Computed values

tetragonal Au-Ag compound AuAg₄ in I4/m / PET-MAD-S 1.6 (machine-learned potential) / volume per atom 17.5 Å3/atom
tetragonal ordered In₀.₅Ga₀.₅As in I4̄2m, neutral As-on-Ga antisite (As_Ga) (site 1 of 2), 32-atom cell, from the pure elements / rev-vdW-DF2 (remark: doubtful: it includes the strain energy of another functional's geometry) / formation energy 2.00 eV
rhombohedral GeSb₂Te₄ (GST124) in R3m / HSE / calculated maximum bandgap in the neighbourhood of the Fermi energy 0.416 eV / calculated gap between the highest occupied and lowest unoccupied levels 0.416 eV
orthorhombic Fe-Co-Pt-Ni compound Fe₄Co₄PtNi in Amm2 / r²SCAN / calculated band gap Eg 0.00 eV
orthorhombic tantalum tungsten selenide (TaW₃Se₈) in Imm2, neutral W-on-Se antisite (W_Se) (site 1 of 4), 24-atom cell / SOGGA / electronic density of states near the Fermi level (within about 0.4 eV) 0.125 states/eV per atom
hexagonal Zr-Pt-Cu-Al compound Zr₃PtCu₂Al₃(101̄0) in P6̄2m, 11.4 Å film / r²SCAN / electronic density of states near the Fermi level (within about 0.2 eV) 0.601 states/eV per atom
tetragonal scandium palladium oxide (Sc₃PdO) in I4/mcm, (100) face, 6.0 Å film / HSE (remark: doubtful: it includes the strain energy of another functional's geometry) / γ_surf 1.42 J/m²
orthorhombic tantalum rhodium germanide (TaRhGe) in Pnma, (010) face, 3.8 Å film / PET-MAD-S 1.6 (machine-learned potential) / γ_surf 2.12 J/m²
Pd9ZnBi2 in P4/mmm, neutral Pd-on-Bi antisite, 24-atom cell, from the pure elements / r²SCAN / formation energy 1.26 eV
rhombohedral Sr-Ca-Al compound Sr₂CaAl₉ in R3̄m, neutral Al vacancy defect (Vac_Al) (site 1 of 3), 48-atom cell / HISS / electronic density of states near the Fermi level (within about 0.4 eV) 0.318 states/eV per atom
triclinic Ti₈C₃N₅ in P1̄, neutral N vacancy defect (Vac_N) (site 1 of 3), 32-atom cell / HISS / electronic density of states near the Fermi level (within about 0.4 eV) 0.252 states/eV per atom
monoclinic OsHBr₆ in C2/m / HSE06+D3 / magnetic moment per atom 0.38 Bohr magnetons per atom
hexagonal Hf-Zr compound HfZr₂ in P6̄2m / MS0 / electronic density of states near the Fermi level (within about 0.4 eV) 0.996 states/eV per atom
trigonal Zr-Rh-Ga compound Zr₃RhGa₅ in P31m, neutral interstitial Rh (Rhᵢ), 27-atom cell / r²SCAN / electronic density of states near the Fermi level (within about 0.4 eV) 0.362 states/eV per atom
CaNiCN, (100)-oriented film, about 9 Å thick (on the ordered crystal's own axes) / PBEsol+DMFT / max. long-lived d moment (PM state) 0.026 Bohr magnetons / maximum short-time (τ = 0) d-shell moment 0.825 Bohr magnetons / mass enhancement factor 1.032
orthorhombic La-Rh-In compound LaRh₆In₅(010) in Cmmm, 13.6 Å film / MACE-MPA-0 (machine-learned potential) / γ_surf 1.08 J/m²
ScNbSi in P4/nmm / HSE03 / calculated band gap Eg 0.00 eV
monoclinic CsH₄MnO₂F₄ in C2/c, neutral F vacancy defect (Vac_F) (site 2 of 2), 24-atom cell / SCAN+rVV10 / cell spin magnetic moment 9 Bohr magnetons / highest spin moment of any atom 4.527 Bohr magnetons
stannite copper zinc germanium sulfide, W substituting for Cu (W_Cu), 1 in 8 / HSE (remark: doubtful: a missing or small moment may come from starting with too little spin, or none) / calculated gap between the highest occupied and lowest unoccupied levels 0.000 eV
WMoVSe6, neutral Mo-on-Se antisite (next to 2 Mo and 1 W) in a sheet, 27-atom cell, from the pure elements / GGA-PBEsol / formation energy 3.98 eV
monoclinic barium calcium cobalt nitride (BaCaCoN₂) in C2/m / r²SCAN / electronic density of states near the Fermi level (within about 0.4 eV) 0.466 states/eV per atom / spin polarization near the Fermi level -42.05 % / highest spin moment of any atom 1.338 Bohr magnetons
Sc-Ga-Sn compound Sc₂GaSn₃, (001)-oriented film, about 8 Å thick (on the ordered crystal's own axes) / MVS / work function 4.25 eV
Y3GeTe2 in P-3m1 / GGA-PBEsol / electronic density of states near the Fermi level (within about 0.2 eV) 0.322 states/eV per atom / shear modulus (VRH average) 38.85 GPa / E_Hill 97.45 GPa / second-order elastic constant C11 118.4 GPa / second-order elastic constant C12 33.67 GPa / second-order elastic constant C13 49.14 GPa
Pt3Se4 in I41/amd, Cu substituting for Pt (6-fold site), 1 in 12 / LDA (remark: doubtful: it includes the strain energy of another functional's geometry) / ΔE_sub 0.59 eV